First-principles data

amorphous In-Ga-O with In:Ga = 1:2, O atom (bonded to 1 In and 2 Ga; 2.59 Å from the defect) at an O vacancy with one H 3.6 Å away (charge -1; as H on metal; the missing O was bonded to 1 In and 2 Ga; the metals nearest to the vacant site are In at 1.5 Å, Ga at 1.7 Å, In at 2.5 Å, Ga at 3.0 Å and Ga at 3.3 Å) | LAK on r2SCAN geometries (remark: such values missed their lab check; a learned potential made the glass; metals trap two of the electrons, and in HSE06 such forms are almost never as stable as charge +1; the sign means little, as η is near 1) | C_Q(¹⁷O) 3.72 MHz
gas-phase insertion reaction of GeH₂ with RhCl(CO)₂ giving Rh(GeH₂Cl)(CO)₂ | ωB97X-D3(BJ) (remark: the bond is only partly broken in the product) | ΔrS(298 K, 1 bar) -167.5 J/(mol K) | ΣZPE(products) − ΣZPE(reactants) 13.7 kJ/mol
OsAl [Pm3̄m], freestanding [111]-oriented nanowire, 0.81 nm in diameter,, 20 atoms per unit cell, composition Al₁₀Os₁₀ | PBEsol on rescaled r2SCAN geometries (remark: not checked against measurements; partly reconstructed from the ideal cut) | excess energy with respect to bulk at 0 K 1.179 eV per atom | energy relative to bulk, normalised to the nominal surface area (T = 0 K) 2.85 J/m2
V_O + F near the interface of a-HfO₂ on a-Al₂O₃, 5.5 Å deep in a-HfO₂, measured from interface 1 | r²SCAN (remark: one site in one model; a lower structure may be missing; includes a wider rearrangement of the stack; not checked against measurements) | E_reaction (passivation, F₂ reservoir) at EF = E_midgap of amorphous HfO₂, negative for exothermic -4.88 eV | reaction energy for passivating the defect with HF and liberating 1/2 H₂, Fermi level at the middle of the amorphous HfO₂ band gap (exothermic negative) -2.06 eV